non-defect Ga-O bond near the interface of a-In₃GaZn₂O₈ covered by a-Al₂O₃, 0.4 Å into the amorphous Al2O3 from interface 1, total charge 0, reaction: Ga-O + NH3 → Ga-NH2 + H-O by RPBE (remark: one path at one site in one model; a doubtful saddle; no saddle lies above both ends; not checked against measurements) -> apparent reaction barrier measured from the isolated neutral site and gaseous NH₃ 2.86 eV